{"formula": "NbAuIn", "sg": "P63/mmc", "xc": "PET-MAD-S 1.6 (machine-learned potential)", "min. optical phonon freq. at Γ (imag. as negative) [cm^-1]": 46.27}
{"formula": "Li3N", "sg": "P6/mmm", "case": "+2% biaxial strain in the (0001) plane, other dimensions held", "xc": "AM05", "min. optical phonon freq. at Γ (imag. as negative) [cm^-1]": -33.89}
{"formula": "Fe2AuNi4", "sg": "Imm2", "xc": "PET-OMat-S (machine-learned potential)", "min. optical phonon freq. at Γ (imag. as negative) [cm^-1]": 67.08}
{"formula": "Nb4Ti", "sg": "I4/m, no. 87", "xc": "MACE-MPA-0 (machine-learned potential)", "min. optical phonon freq. at Γ (imag. as negative) [cm^-1]": 135.7}
{"formula": "PrPtPdGa", "sg": "P63mc", "xc": "PET-OMat-S (machine-learned potential)", "min. optical phonon freq. at Γ (imag. as negative) [cm^-1]": 50.42}
{"formula": "Ga7P6Sb", "sg": "R3m, no. 160", "xc": "PET-OMat-S (machine-learned potential)", "min. optical phonon freq. at Γ (imag. as negative) [cm^-1]": 34.95}
{"formula": "MnTiTa", "sg": "Imma, no. 74", "xc": "SevenNet-l3i5 (machine-learned potential)", "min. optical phonon freq. at Γ (imag. as negative) [cm^-1]": 89.62}
{"formula": "AlCoPtMn", "sg": "F-43m, no. 216", "xc": "PBEsol", "min. optical phonon freq. at Γ (imag. as negative) [cm^-1]": 184.1}
{"formula": "V2Nb2Ti3", "sg": "C2/m, no. 12", "xc": "MACE-MPA-0 (machine-learned potential)", "min. optical phonon freq. at Γ (imag. as negative) [cm^-1]": 88.28}
{"formula": "Ta3VC3Si", "sg": "R3m, no. 160", "xc": "MACE-MPA-0 (machine-learned potential)", "min. optical phonon freq. at Γ (imag. as negative) [cm^-1]": 31.36}
{"formula": "Li2ThBi2", "sg": "P-3m1", "xc": "PBEsol", "min. optical phonon freq. at Γ (imag. as negative) [cm^-1]": 68.86}
{"formula": "Ni6CuW", "sg": "P4/mmm, no. 123", "xc": "PBEsol", "min. optical phonon freq. at Γ (imag. as negative) [cm^-1]": 136.9}
{"formula": "Zn4Mg6Sr", "sg": "P-6m2, no. 187", "xc": "PBEsol", "min. optical phonon freq. at Γ (imag. as negative) [cm^-1]": 73.08}
{"formula": "Hg2PdMg4", "sg": "R-3m, no. 166", "xc": "PBEsol", "min. optical phonon freq. at Γ (imag. as negative) [cm^-1]": 46.04}
{"formula": "Al2ScYN4", "sg": "I-4m2, no. 119", "xc": "MACE-MPA-0 (machine-learned potential)", "min. optical phonon freq. at Γ (imag. as negative) [cm^-1]": -251.3}
{"formula": "Al2CoIr2MnZr2", "sg": "P-4m2, no. 115", "xc": "MACE-MPA-0 (machine-learned potential)", "min. optical phonon freq. at Γ (imag. as negative) [cm^-1]": 92.36}
{"formula": "hcp Cu", "sg": "P63/mmc", "xc": "MACE-MPA-0 (machine-learned potential)", "min. optical phonon freq. at Γ (imag. as negative) [cm^-1]": 105.1}
{"formula": "KSrSb", "sg": "P4/nmm", "xc": "LDA", "min. optical phonon freq. at Γ (imag. as negative) [cm^-1]": 28.38, "lowest photon energy hν with α ≥ 10 μm⁻¹ [eV]": 1.738, "R at 589 nm [%]": 33.74, "RI at 589 nm": 3.545, "absorption index k at 589 nm": 0.862, "RI at 193 nm": 0.859}
{"formula": "MnSi2", "sg": "Fm-3m", "xc": "PET-OMat-S (machine-learned potential)", "min. optical phonon freq. at Γ (imag. as negative) [cm^-1]": 310.8}
{"formula": "carbon diselenide", "sg": "P4_2/mnm, no. 136", "case": "at 2 gigapascals", "xc": "rVV10", "min. optical phonon freq. at Γ (imag. as negative) [cm^-1]": 47.79}
{"formula": "Ta2HfSiC4", "sg": "P3m1, no. 156", "xc": "PBEsol", "min. optical phonon freq. at Γ (imag. as negative) [cm^-1]": 61.81}
{"formula": "C5H5BrClN", "sg": "Pca2_1, no. 29", "case": "at 2 gigapascals", "xc": "PET-OMat-S+D3(BJ) (machine-learned potential)", "remark": "doubtful: it relaxed to a cell whose proportions differ from the given one's by over 8%", "min. optical phonon freq. at Γ (imag. as negative) [cm^-1]": -28.70}
{"formula": "Cd2Mg2Sr", "sg": "I4/mmm, no. 139", "xc": "r2SCAN", "min. optical phonon freq. at Γ (imag. as negative) [cm^-1]": 72.00}
{"formula": "BiIrLaO6", "sg": "P-31c, no. 163", "xc": "SevenNet-l3i5 (machine-learned potential)", "min. optical phonon freq. at Γ (imag. as negative) [cm^-1]": 58.42}
{"formula": "Cu2Co2MoZr3", "sg": "P4mm, no. 99", "xc": "SevenNet-l3i5 (machine-learned potential)", "remark": "doubtful: it relaxed to a cell whose proportions differ from the given one's by over 8%", "min. optical phonon freq. at Γ (imag. as negative) [cm^-1]": 42.10}
{"formula": "WNi2", "sg": "C2/m", "xc": "PET-OMat-S (machine-learned potential)", "min. optical phonon freq. at Γ (imag. as negative) [cm^-1]": 127.5}
{"formula": "Co2Fe3Cr2", "sg": "Cm, no. 8", "xc": "MACE-MPA-0 (machine-learned potential)", "remark": "doubtful: it relaxed to a cell whose proportions differ from the given one's by over 8%", "min. optical phonon freq. at Γ (imag. as negative) [cm^-1]": 70.51}
{"formula": "PbSi3CGe3", "sg": "P3m1, no. 156", "xc": "PET-OMAD-S (machine-learned potential)", "min. optical phonon freq. at Γ (imag. as negative) [cm^-1]": 48.18}
{"formula": "CdZrO3", "sg": "R-3c", "xc": "N12", "min. optical phonon freq. at Γ (imag. as negative) [cm^-1]": -76.74}
{"formula": "PdRbCsSi2", "sg": "P3m1, no. 156", "xc": "PBEsol", "min. optical phonon freq. at Γ (imag. as negative) [cm^-1]": 17.45}
{"formula": "Sn3HgPb2S6", "sg": "C2/m, no. 12", "xc": "PET-MAD-S 1.6 (machine-learned potential)", "min. optical phonon freq. at Γ (imag. as negative) [cm^-1]": 28.06}
{"formula": "Mg5Sr", "sg": "P6/mmm, no. 191", "xc": "HSE06", "min. optical phonon freq. at Γ (imag. as negative) [cm^-1]": 69.01}